compound & symmetry & system & method & tensile surface stress averaged over directions [N/m] \\
\hline
Mg4CdS5 (001) surface & I-4m2, #119 & top layer a half-occupied layer of Cd, then S & r2SCAN & -0.3 \\